First-principles data

DD-r2SCANH gives a neutral vacancy on the Te sublattice (site 3 of 3) in MgZn$_2$Te$_3$ (space group Cmc2$_1$) (supercell of 24 atoms) a computed width of the largest electronic gap close to E$_F$ of 2.044 eV and a computed gap between the highest occupied and lowest unoccupied levels of 2.044 eV.
r2SCAN+D3(BJ)-ATM gives BeZn$_4$S$_5$ (space group I-4m2) a computed width of the largest electronic gap close to E$_F$ of 3.099 eV and a computed gap between the highest occupied and lowest unoccupied levels of 3.099 eV.